First-principles data

With DFT (r2SCAN), we obtain for Ta2VRu3Co3Pt3 [P-1] a mean distance from Ta to its 12 nearest neighbours of 2.691 Å.
With DFT (r2SCAN), we obtain for Ta2NbRu3Ni3Cu3 [P-1] a mean distance from Ta to its 12 nearest neighbours of 2.657 Å.